tetragonal ZrGeO4 (zirconium orthogermanate) [I41/amd], conduction-band electrons by HSE06 + spin-orbit coupling => thermopower S with 1e+18 carriers/cm³ at 900 K -668 μV/K, thermopower S with 1e+19 carriers/cm³ at 900 K -471 μV/K, thermopower S with 1e+20 carriers/cm³ at 900 K -287 μV/K, thermopower S with 1e+21 carriers/cm³ at 900 K -166 μV/K